1. clean (010) face of orthorhombic NiSi (Pnma, shortest axis b), surface Ni atom (bonded to 4 Si, and to N of the adsorbate; 0.2 Å above the adsorbate-free surface's top heavy atom; one of 2 alike) beside intact adsorbed Sn(NMe2)4, coverage 0.44 per nm²: r²SCAN on r²SCAN+rVV10 geometries (remark: the thin slab distorts; the surface is metastable, as it has a lower form; at best metastable, as a reacted form is lower) ground-state partial charge on Ni from Bader analysis -0.28 e, Bader charge of Ni with the core hole (hole charge included) 0.04 e